Simulation summary

Crystal & Space group & System & Functional & Lowest Γ-point phonon frequency excluding acoustic modes (imaginary reported as negative) [cm^-1] \\
\hline
PtAg3 & Pm-3m & +2% (111) biaxial strain & DFT (PBEsol) & 107.6 \\
ordered Al0.5In0.5Sc & Cmcm & - & hybrid DFT (HSE06) & 33.78 \\
TiW5Si4 & P4/mmm & - & MACE-MPA-0 (machine-learned potential) & 45.49 \\
BaSrTe2O8 & R-3 & - & HISS+SOC & -46.28 \\
NdTeSe2O & P4/nmm & - & SevenNet-l3i5 (machine-learned potential) & 30.61 \\
InGaSTe & P-3m1 & -1.5% (0001) biaxial strain & r2SCAN+D3(BJ) & 19.04 \\
ScAl2B2N5 & Imm2 & - & PET-OMat-S (machine-learned potential) & 124.5 \\
BaAuPb3 & I4mm & keeping the BaAuIn3 lattice & hybrid DFT (HSE06) & 32.53 \\
WAl5 & R32 & [1-100] axis strained by +3.6%, remaining dimensions unchanged & DFT (r2SCAN) & 145.7 \\
ScBiS3 & R3c & +1.6% uniaxial strain along [1-100] & PET-OMAD-S (machine-learned potential) & 55.40 \\
Ta2WSiC4 & P3m1 & -1.6% biaxial strain in the (0001) plane & DFT (PBEsol) & 50.27 \\
Fr2AgGaF6 & Fm-3m & +1.5% biaxial strain in the (111) plane & DFT (r2SCAN) & 58.86 \\